{"compound": "Ir₄Zn₅", "system": "(110) thin film, approximately 11 Å thick, {100} in cubic notation, with gallium replacing the outermost zinc", "method": "DFT (r2SCAN)", "work function φ [eV]": 5.00}
{"compound": "Ti4In3", "space_group": "P63/m", "system": "(10-11) surface, 7.8 Å film", "method": "DFT (r2SCAN)", "work function φ [eV]": 3.98}
{"compound": "BaSrCuGe", "system": "(112̄0) thin film, ca. 9 Å thick, in the ordered crystal's own setting, outermost Ba sites occupied by La", "method": "DFT-LDA", "remark": "doubtful", "work function φ [eV]": 3.16}
{"compound": "ZrPtGe(112̄0) slab", "space_group": "P6₃mc", "system": "t_film = 8.6 Å", "method": "optPBE-vdW", "work function φ [eV]": 4.63}
{"compound": "Ti₃AgS₆(112̄0) slab", "space_group": "R3̄", "system": "t_film = 11.7 Å", "method": "DFT (r2SCAN)", "work function φ [eV]": 5.45}
{"compound": "YScGe₂(110) slab", "space_group": "Pmc2₁", "system": "t_film = 9.4 Å", "method": "hybrid DFT (HSE06)", "work function φ [eV]": 2.97}
{"compound": "FeB₂", "system": "(101̄0) thin film, ca. 10 Å thick, outermost iron exchanged for ruthenium", "method": "WC", "work function φ [eV]": 4.69}
{"compound": "CoPtNi₂(100) slab", "space_group": "I4/mmm", "system": "t_film = 7.2 Å", "method": "optB88-vdW", "work function φ [eV]": 4.98}
{"compound": "Pd₂NiTe₄(010) slab", "space_group": "C2/m", "system": "t_film = 10.2 Å", "method": "hybrid DFT (HSE06)", "work function φ [eV]": 4.77}
{"compound": "TiW₃(010) slab", "space_group": "Immm", "system": "t_film = 8.9 Å", "method": "HSEsol", "work function φ [eV]": 4.94}
{"compound": "LaPdGe₂Si(100) slab", "space_group": "I4mm", "system": "t_film = 11.1 Å", "method": "rev-vdW-DF2", "work function φ [eV]": 4.10}
{"compound": "ScTiSi", "system": "(001) thin film, ca. 7 Å thick, in the ordered crystal's own setting, outermost Sc sites occupied by Y", "method": "DFT (PBEsol)", "work function φ [eV]": 2.66}